First-principles data

Task: estimate the r²SCAN+rVV10 result for tetragonal As4Fe2Na4Os (space group I-42m).
Answer: max. atomic moment 2.79 μB, net magnetization 0.00 T, absolute value of the spin polarization at EF 0.0 % and FM stabilisation energy against the most favourable competing order -51.3 meV per magnetic atom

Q: What does HSE06 hybrid DFT give for tetragonal CoH5Sr2 (space group P4/nmm)?
A: The calculated Eg^dir is 1.24 eV.

Q: What does r²SCAN+rVV10 give for La2ThGeSe3 (space group Cc)?
A: The ρ is 7.41 g/cm3, the energy above the convex hull of competing phases is 58 meV/atom and the energy of cohesion is 5.74 eV/atom.

Q: What does r²SCAN+U give for rhombohedral Al2MnNiO6 (space group R3)?
A: The ρ is 4.87 g/cm3.

Q: What does r2SCAN meta-GGA give for cubic IrK2MnO6 (space group Fm-3m)?
A: The ρ is 6.18 g/cm3, the energy of cohesion is 4.31 eV/atom and the DOS at EF is 0.27 per eV per atom.

Task: estimate the r2SCAN meta-GGA result for RhCdH (space group P4/mmm).
Answer: calculated VBM–CBM gap 0.00 eV

Task: estimate the DFT (PBE) result for MoBeSi (space group P4/nmm).
Answer: calculated VBM–CBM gap 0.00 eV

Task: estimate the r2SCAN meta-GGA result for Cs2AgZnF6 (space group P42/mnm).
Answer: ΔHf -2.42 eV/atom